tetragonal hafnium orthosilicate (I4$_1$/amd, tetragonal), titanium dopant on a hafnium site paired with an oxygen vacancy, charge -2, spin 1, about Cs symmetry, nucleus: Ti with 6 O at 2.21 to 2.55 Å, part of the defect and with the most spin by HSE06 hybrid DFT (remark: transition-metal guests' couplings missed their lab check; much of the isotropic part may be the PAW potential's error; the orbital term is left out, and may be large) => principal value of A(⁴⁷Ti) with the smallest magnitude 25.0 MHz, principal value of A(⁴⁷Ti) with the second-largest magnitude 41.0 MHz, largest-magnitude principal value of the ⁴⁷Ti hyperfine tensor 44.6 MHz, core-polarization (CP) term of the ⁴⁷Ti contact hyperfine interaction 48.7 MHz
wurtzite aluminum nitride (P6$_3$mc, hexagonal), titanium dopant on an aluminum site, charge -1, spin 1, about C3v symmetry, nucleus: Ti with 4 N at 2.07 to 2.22 Å, part of the defect and with the most spin by HSE06 hybrid DFT (remark: transition-metal guests' couplings missed their lab check; much of the isotropic part may be the PAW potential's error; the orbital term is left out, and may be large) => principal value of A(⁴⁷Ti) with the smallest magnitude 23.8 MHz, principal value of A(⁴⁷Ti) with the second-largest magnitude 36.9 MHz, largest-magnitude principal value of the ⁴⁷Ti hyperfine tensor 36.9 MHz, core-polarization (CP) term of the ⁴⁷Ti contact hyperfine interaction 45.9 MHz